SiH2(NEt2)2 adsorbed on chlorinated monoclinic HfO2(-111), with 2.3 terminal Cl and 6.9 bridging Cl per nm² (coverage 0.57 per nm², intact) was studied in r2SCAN+rVV10, where its shortest nonbonded H···Hf distance between adsorbate H and surface Hf equals 3.48 Å.